Computed values

Calculations on CeFeO₃ [Pnma] with r2SCAN+U yield a mean Bader atomic volume of cerium of 16.9 Å³, a mean Bader atomic volume of iron of 7.3 Å³ and a mean Bader atomic volume of oxygen of 12.1 Å³.

Calculations on Tl₂SmErSe₄ [P2/m] with r2SCAN+rVV10 yield a mean Bader atomic volume of thallium of 30.5 Å³, a mean Bader atomic volume of samarium of 18.5 Å³, a mean Bader atomic volume of erbium of 15.8 Å³ and a mean Bader atomic volume of selenium of 33.6 Å³.

Calculations on Eu₆PoO₁₂ [R-3] with r²SCAN yield a mean Bader atomic volume of europium of 15.3 Å³, a mean Bader atomic volume of polonium of 12.2 Å³ and a mean Bader atomic volume of oxygen of 14.7 Å³.

With r²SCAN, we obtain for Sr2InGa3Al4 [P-4m2] a mean Bader atomic volume of strontium of 19.8 Å³, a mean Bader atomic volume of indium of 29.6 Å³, a mean Bader atomic volume of gallium of 29.8 Å³ and a mean Bader atomic volume of aluminum of 15.8 Å³.